Mo (space group Im3̄m, cubic), cleavage along a (100) plane doped with Ga at Mo sites, 2.52 Ga per nm² or 1 per 4 primitive cells of the plane, neutral cell, cut between atomic planes 1.58 Å apart
functional: PBEsol on rescaled r2SCAN geometries
remark: the same calculation in r2SCAN missed its lab check; may be of another magnetic state
segregation energy per Ga atom from the bulk to the relaxed fracture surface (negative for an embrittler): -1.85 eV
relaxed (W_sep − W_sep,pure)/W_sep,pure: -10.7 %

wurtzite GaN (space group P63mc), Mn on Ga's site next to a vacancy of Ga, charge -2, spin 3/2, about Cs symmetry, nucleus: Mn with 4 N at 1.72 to 1.99 Å, part of the defect and with the most spin
functional: DD-PBE0 on HSE06 geometries
remark: may be spin-contaminated
Voronoi atomic spin population ρ: 3.086 electrons

CH3C(CH2)CH3 adsorbed on Al-terminated Ni2Al3(10-11)
functional: RPBE//rev-vdW-DF2
remark: the same calculation in rev-vdW-DF2 missed its lab check on binding energies
harmonic Gibbs free energy of adsorption at 10 Pa and 200 °C: 0.65 eV
harmonic Gibbs free energy of adsorption at 10 Pa and 300 °C: 0.92 eV
harmonic Gibbs free energy of adsorption at 10 Pa and 400 °C: 1.19 eV

MoN (space group Pnma, orthorhombic), Ar bound to the N vacancy, Ar next to 6 Mo and 8 N
functional: r2SCAN meta-GGA
q_Bader(Ar): -0.33 e
V_Bader(Ar): 12.5 Å^3

aqueous Si(OSiH₃)(OH)₂-OSiH₃ + H₃PO₄ reaction (Si–O cleavage, SiO₂ cluster model), 2 further explicit waters, etchant at 1 mol/L, associative path
functional: LC-ωPBE-D3(BJ)/SMD//B3LYP-D4
remark: this method missed its lab check
Gibbs free energy of activation ΔG‡ at 25 °C for the greatest climb from the reactants or any previously reached minimum: 62.6 kJ/mol
per-bond log10 TST rate (rate in s⁻¹) for 1 M etchant at T = 25 °C: 1.8

Na₂Si₂O₅ in non-crystalline form, reaction Si-O + HF → Si-F + H-O of one molecule with one Si-O bond, at one 1.57 Å bond picked for a low transition state, with the attacked Si bonded to 4 O, and the leaving O to 1 Si and 3 Na at angles of 94°, 99° and 127° to the bond, at the transition state
functional: r2SCAN+rVV10
remark: a learned potential made the glass; other bonds change too; the attacked bond doesn't fully break; a higher saddle may lie on the way
distance of the departing oxygen atom from the attacked silicon atom: 1.65 Å
Si–F_mol distance at the attacked Si: 2.46 Å
internuclear distance r from the transferred H to the F of the attacking molecule: 1.66 Å
distance between the leaving-group oxygen and the transferring hydrogen: 1.00 Å

aqueous conversion of [Zr(C2H3O2)(OH)2(H2O)5]⁺ (dodecahedral, singlet, ligand bound by 1 carboxyl O) to [Zr(C2H3O2)(OH)2(H2O)2]⁺ (octahedral, singlet, ligand bound by 2 carboxyl O), balanced by liquid water; ligand, in any protonation state: acetate
functional: PBE0-D3(BJ)/SMD//B3LYP-D4 with no outer waters
remark: not checked against measurements
standard free energy change ΔG° at 25 °C: -17.2 kJ/mol

zincblende GaP, Cr replacing Ga, charge -2, spin 5/2, about Td symmetry, nucleus: P with 4 Ga at 2.35 to 2.36 Å, 9.74 Å from the atom with the most spin, mean of 12 alike
functional: r2SCAN on HSE06 geometries
remark: the isotropic part lacks core polarization
isotropic ³¹P hyperfine coupling constant: 2.21 MHz
dipolar ³¹P hyperfine coupling T (A∥ = A_iso + 2T): 0.10 MHz

hydroxylated monoclinic ZrO2(001), with 7.5 bridging OH per nm², after adsorbing 3.7 HCl per nm², reaction HCl(g) → HCl(surface, split or whole), 1.07 nm² cell
functional: RPBE//r2SCAN+rVV10
remark: not checked against measurements
average ΔE of reaction over the coverage range from zero to the present coverage: -0.61 eV
average reaction energy from 1.9 per nm² to this coverage: -0.56 eV

(100) surface of TiN, initially bare, with 16.8 chlorine atoms added per square nanometer, recoil ejection of TiCl3 from the surface, kick along the outward normal to the group TiCl3 as a whole, which has 3 Ti-Cl bonds to the surface and whose Ti lies 1.69 Å below the highest atom, 0.71 nm² cell at 0 K
functional: r2SCAN+rVV10 on r2SCAN geometries
remark: not checked against measurements
unrelaxed binding energy of TiCl₃ (cost of removal as a neutral unit, all atoms fixed): 3.38 eV

4H-SiC, Zn replacing Si, on the hexagonal site of Si, net spin 2 μB at charge 0 and 1 μB at charge -1, in a metastable form at charge 0 and -1
functional: r2SCAN + one-dimensional multiphonon theory with HSE06 coupling
remark: the spin is unsure; from an extrapolated curve; other routes probably dominate; such values missed their lab check badly, and real capture can be far faster
hole capture cross section by direct multiphonon emission at 300 K for the defect in charge state -1: 6e-15 cm²

vapor-phase ligand metathesis of GeH₄ with SiH₂I₂ giving GeH₃I and SiH₃I
functional: transition-state theory with Eckart tunneling on r2SCAN-D4//ωB97X-D3(BJ)
remark: not checked against measurements
log₁₀ of the second-order rate constant (cm³ molecule⁻¹ s⁻¹) in the infinite-pressure limit at 100 °C: -36.3
log₁₀ of the second-order rate constant (cm³ molecule⁻¹ s⁻¹) in the infinite-pressure limit at 200 °C: -31.3
log₁₀ of the second-order rate constant (cm³ molecule⁻¹ s⁻¹) in the infinite-pressure limit at 300 °C: -28.0
log₁₀ of the second-order rate constant (cm³ molecule⁻¹ s⁻¹) in the infinite-pressure limit at 400 °C: -25.7

slab of Pca2_1 Hf₀.₅Zr₀.₅O₂(001) in contact on both sides with the Si face of short-circuited CoSi₂(001) electrodes, 8 cation planes thick, ordered alloy, fluorite-type CoSi2 strained to fit the film, abrupt single-domain model, polarization counted from cubic fluorite
functional: LDA on r2SCAN+rVV10 geometries
remark: the same calculation in r2SCAN+rVV10 missed its lab check; the electrode is strained by up to 5.1%; includes any change in the interface's bonding
switching-induced shift of the electron injection barrier (P away from minus toward the electrode): 0.00 eV

the reaction Rh(C2H4)2(Cp)* → Rh(C2H4)2* + (Cp)* on Rh(111) precovered with 3.8 NH per nm², 1.57 nm² cell
functional: optB88-vdW//rev-vdW-DF2
remark: the same calculation in rev-vdW-DF2 missed its lab check on clean surfaces' barriers; only an estimate, as no saddle converged
forward barrier Ea,fwd, referenced to the adsorbed reactant: 0.92 eV

amorphous In-Zn-O with In:Zn = 1:1, Zn atom (bonded to 4 O; 3.85 Å from the defect) at an O vacancy with one H 2.3 Å away (charge -1; as H on metal; the missing O was bonded to 1 In and 3 Zn; the metals nearest to the vacant site are In at 1.5 Å, Zn at 1.7 Å, Zn at 1.9 Å, Zn at 2.4 Å and Zn at 3.4 Å)
functional: r2SCAN meta-GGA
remark: such values missed their lab check; a learned potential made the glass; it may ionize in a larger cell; metals trap two of the electrons, and in HSE06 such forms are almost never as stable as charge +1
⁶⁷Zn quadrupolar coupling constant C_Q: -19.2 MHz
asymmetry parameter of the nuclear quadrupole interaction: 0.58

rhombohedral LaAlO3 (space group R-3c), Be migration by the interstitial mechanism, path: the lowest for long-range travel, charge +2
functional: HSE06 hybrid DFT
remark: rough, as the host's stress is far from linear; a rival form or path lies close; not checked against measurements
lowest principal value of the migration dipole tensor, P_saddle − ⟨P_ground⟩ with the ground state averaged over its orientations (positive when it dilates the lattice): -13.6 eV
intermediate principal value of the saddle-point elastic dipole tensor relative to the orientation-averaged ground state (positive = expansive): -0.5 eV
highest principal value of the activation elastic dipole tensor (saddle point minus orientation-averaged ground state, positive for expansion): 20.6 eV

aqueous-phase scission of the Si-O linkage by H₃PO₄ with H₃O⁺ in the Si(CH₃)(OH)₂-OSi(OH)₃ cluster representing a low-κ organosilicate dielectric, 3 further explicit waters, etchant at 1 mol/L, its parts already together, associative path
functional: r2SCAN-D4/SMD//B3LYP-D4
remark: this method missed its lab check
relative free energy of the product complex (PC) at 25 °C, with the sum of the isolated reactants set to zero: 23.7 kJ/mol

entrance-channel complex for gas-phase formation of Co(SiCl₃)Cl from CoCl₂ and SiCl₂ by insertion, quartet
functional: r2SCAN-D4//ωB97X-D3(BJ)
remark: not checked against measurements
H(298 K) − ΣH(free reactants, 298 K): -125.0 kJ/mol

bare Ir(111), band of the antisymmetric deformation of CH3 bonded to Ir (2 modes per cell) at the reacting site before the step Me* + H* → CH4 (earlier: CH4 dissociates at a bond to H), 1.0 nm² cell
functional: r2SCAN+rVV10
remark: not checked against measurements
IR band intensity per simulation cell (electric field along the surface normal): 0.0 km/mol

diamond cubic Si (space group Fd3̄m, cubic), pair made of interstitial N and a S substitutional, charge 0, spin 1/2, about Cs symmetry, nucleus: Si with 1 N at 1.77 Å and 3 Si at 2.24 to 2.34 Å, 4.38 Å from the atom with the most spin
functional: PBEsol on HSE06 geometries
remark: the cell is far too small for this state; the isotropic part lacks core polarization
Fermi-contact hyperfine coupling a for silicon-29: -42.3 MHz
anisotropic ²⁹Si hyperfine constant b (A∥ = a + 2b): -0.98 MHz

BAs (space group F-43m), Cd on B's site at the As core of the 90° Shockley partial, Burgers vector 1/6⟨112⟩, line along ⟨110⟩, glide plane (111), core structure: glide set, with the double-period reconstruction, one defect per 13.5 Å of line
functional: r2SCAN meta-GGA
remark: this method missed its lab check in Si; includes the potential of a charged line, which depends on the cell
defect–dislocation binding energy at EF = EV + 0.11 eV, positive for attraction: 2.39 eV
defect–dislocation binding energy at EF = EV + 0.54 eV, positive for attraction: 2.44 eV

Ta (space group Im3̄m, cubic), interstitial P, most stable site, P next to 6 Ta, P taken from P2 gas
functional: r2SCAN meta-GGA
remark: not checked against measurements
E_sol (no ZPE): -0.84 eV
ZPE-corrected solution energy: -0.78 eV

V_O near the nitrided SiO₂/polar-face 4H-SiC interface, 0.4 Å into the amorphous SiO2 from interface 1, the Si face, (0001), of 4H-SiC against nitrided SiO2, total charge 0, reaction: Si-Si + HCl → Si-Cl + H-Si
functional: r2SCAN meta-GGA
remark: one path at one site in one model; may include a change elsewhere in the stack; not checked against measurements
ΔE‡ (forward): 0.73 eV
backward barrier: 1.79 eV
reaction energy (negative = exothermic): -1.06 eV

the reaction Cu(hfac)2* → Cu(hfac)* + hfac* on Al-terminated θ-CuAl2(001) precovered with 1.6 CH3CH(CH2)CH3 per nm², 1.83 nm² cell, hfac: hexafluoroacetylacetonate
functional: harmonic transition-state theory on RPBE//rev-vdW-DF2
remark: the layer has a lower arrangement that the search missed; the saddle has no imaginary mode on a rigid slab; the surface itself rearranges; may be too fast, as any rise to the separated fragments isn't counted
log10 of the reactive sticking probability at 300 °C, assuming no blocking by the layer: 0.0

Ge-I, pair made of a N substitutional and a Ga substitutional, at the measured lattice, charge -1, spin 1/2, about C3v symmetry, nucleus: N with 3 Ge at 2.08 Å and 1 Ga at 2.14 Å, part of the defect, 2.08 Å from the atom with the most spin
functional: PBEsol on HSE06 geometries
remark: the cell is far too small for this state; sensitive to the k-mesh
isotropic part of the nitrogen-14 hyperfine tensor: 93.7 MHz
¹⁴N dipolar HFCC A_dip (A∥ = A_iso + 2A_dip): 0.61 MHz
¹⁴N nuclear quadrupole coupling constant: -1.04 MHz
Voronoi atomic spin population ρ: 0.052 electrons

Si₃H₈* dissociation into SiH₃SiHSiH₃* and H* on Si-terminated Mo₃Si(110) with 5.9 preadsorbed I atoms per nm², 1.35 nm² cell
functional: RPBE//rev-vdW-DF2
remark: the layer rearranges into a higher form than its reference, and a lower one may exist; it binds differently on the clean surface
ΔETS relative to the clean surface (gas-phase reference for both): 2.76 eV

Ru thermal ALD on Ru(0001) with Ru(Me-amd)2(CO)₂ as the precursor and HCHO as the co-reactant, doses: 10 Pa for 2 s then 100 Pa for 10 s, with 5 s purges, Me-amd: N,N'-dimethylacetamidinate
functional: a mean-field microkinetic model on rev-vdW-DF2 (worse than guessing on published processes)
remark: this model missed its lab check; the precursor already loosens a ligand as it lands; the model has no sink for the precursor's carbon, so any that stays limits growth; no growth of Ru, with solid C favoured; that may be false, as this functional puts deposition too far uphill
net Ru loading per cycle at T = 200 °C: 0.0066 atoms/nm²

excess oxygen atom in a-Ni₅₀Zr₅₀, in one cell, at the highest saddle of the easiest endless path, with nearby atoms Ni 1.92, Zr 2.05, Zr 2.09, Zr 2.45 Å away, without zero-point energy
functional: PBEsol on rescaled r2SCAN geometries
remark: not checked against measurements; for H in metallic glasses such barriers are mostly above the measured ones; a learned potential made the glass
permeation activation energy (per atom, referenced to gas-phase triplet O₂): -3.42 eV
Ea,diff: 1.56 eV

clean Pt(111) surface, surface Pt atom (bonded to 9 Pt, and to Co of the adsorbate; level with the adsorbate-free surface's top heavy atom) beside the adsorbed product of the step CCTBA → CO* + C11H10Co2O5* (CCTBA dissociates at its Co-C bond), coverage 0.94 per nm²
functional: r2SCAN+rVV10
remark: the program warned about the relaxation's electronic state; the product may have lower forms
min. Pt-Pt bond distance: 2.72 Å
maximum Pt–Pt bond length: 2.99 Å
substrate–adsorbate bond distance d(Pt–Co): 2.49 Å

the gas-phase dissociative ionization e⁻ + In(OH)(Me-amd)2 → In(OH)(Me-amd)⁺ + Me-amd + 2 e⁻, Me-amd: N,N'-dimethylacetamidinato
functional: ωB97M-V//ωB97X-D3(BJ)
remark: not checked against measurements
thermochemical onset at 0 K: 9.42 eV

Ti(CH₃NCH₂)(N(CH₃)₂)/Ti₅Si₃(0001) (Si/Ti termination)
functional: RPBE//rev-vdW-DF2
remark: the same calculation in rev-vdW-DF2 missed its lab check; the program warned about an electronic state
formation energy w.r.t. Ti(s) + CH₄(g) + NH₃(g) + H₂(g): 2.56 eV

monoclinic Ga₂O₃, pair made of Zr replacing Ga and Be replacing Ga, charge +1, spin 1/2, on the Ga site with 4 O at a mean 1.84 Å and the Ga site with 6 O at a mean 2.00 Å, about C1 symmetry, nucleus: O with 1 Be at 1.60 Å and 2 Ga at 1.83 to 1.94 Å, 2.66 Å from the atom with the most spin
functional: DD-PBE0 on HSE06 geometries
isotropic ¹⁷O hyperfine constant A_iso: -3.23 MHz
anisotropic ¹⁷O hyperfine coupling constant b (A∥ = a + 2b): -4.11 MHz
eQV_zz/h at the ¹⁷O nucleus: 5.57 MHz
Voronoi atomic spin population ρ: 0.021 electrons